According to ωB97M-V//PBE0-D3(BJ), the gas-phase reaction SiMe3 → SiMe2 + Me has a bond dissociation enthalpy at 298 K of 256.9 kJ/mol, a Gibbs energy of reaction at 298 K and 1 bar of 209 kJ/mol, a Gibbs energy of reaction at 500 K and 1 bar of 177 kJ/mol and a Gibbs energy of reaction at 700 K and 1 bar of 145 kJ/mol. At the HSE06-D3(BJ)//r2SCAN+rVV10 level, the reaction Hf* + 4 F* + Zn(C2H5)2(g) → Hf vacancy + HfF3(C2H5)(g) + ZnF(C2H5)(g) at a top Hf atom (originally bonded to 5 F and 1 O) on am-HfO₂ with 6.7 F per nm² of surface (1.19 nm² supercell) (remark: r2SCAN+rVV10 missed its lab check on which materials etch; one patch of a glass that a learned potential made; the surface is metastable, as it has a lower form) shows an overall reaction energy per atom removed of 5.00 eV. According to ωB97M-V/SMD//B3LYP-D4 with no outer waters, the aqueous [Ni(P₂O₇)(H₂O)₄]²⁻ ion (octahedral, triplet, ligand bound by 2 phosphoryl O; ligand, in any protonation state: pyrophosphate) has an intrinsic atomic orbital charge on Ni of 1.38 e, an intrinsic atomic orbital charge on the P2O7 ligand of -3.49 e, a mean intrinsic atomic orbital charge per water ligand of 0.03 e, an intrinsic atomic orbital charge on the most positive H of 0.431 e and a spin population on Ni of 1.77. At the r2SCAN+rVV10 level, Ta(NtBu)(NEt2)3 adsorbed on bare InP(110) (coverage 0.51 per nm², intact) (remark: this method missed its lab check) shows an adsorption energy (negative if bound) of -1.57 eV. According to r²SCAN, an O atom (bonded to 2 In, 1 Ga and 1 Zn; 2.81 Å from the defect) at an O vacancy holding two H (charge +2; as one H on metal and a hydroxyl; the missing O was bonded to 2 In and 1 Zn; nearest metals In at 2.0 Å, In at 2.3 Å, Zn at 2.7 Å, Ga at 3.4 Å and Ga at 3.6 Å) in amorphous InGaZnO₄ (remark: such values missed their lab check; a learned potential made the glass; the structure isn't a minimum in HSE06) has a quadrupole coupling C_Q of ¹⁷O of 3.11 MHz and a field-gradient asymmetry η of 0.40. At the ωB97M-V/C-PCM//B3LYP-D4 level, the aqueous cleavage of the Si-O bond of Si(CH3)3-OSi(OH)3 (a cluster model of a silylated oxide or low-k film) by F⁻ with NH4⁺ (microsolvated by 3 additional H2O, c(preassociated etchant) = 1 mol/L, associative path) (remark: this method missed its lab check; the change with temperature is unreliable) shows a log10 of the Eyring rate per bond in s⁻¹ (80 °C, 1 mol/L of preassociated etchant) of -2.1. According to r2SCAN+rVV10, a zinc film strained to the in-plane lattice constant of bare MgO(100) (1-ML overlayer) has a work function of 4.01 eV, a shortest distance from the first layer to substrate O of 2.44 Å, a Bader charge per atom of the first layer of -0.03 e and a magnitude of the top layer's Hirshfeld spin moment per atom of 0.00 μB. At the r²SCAN level, HfO₂:Al (6.25 cat%) in the monoclinic P21/c phase with compensating V_O on 1.56% of sites (coherent with the (001) plane of the polar phase at +3% biaxial strain, in its own most stable orientation, one SQS supercell (Hf₃₀Al₂O₆₃)) (remark: not checked against measurements) shows a shortest edge of the pseudocubic cell of 5.079 Å, a middle edge of the pseudocubic cell of 5.161 Å and a longest edge of the pseudocubic cell of 5.401 Å.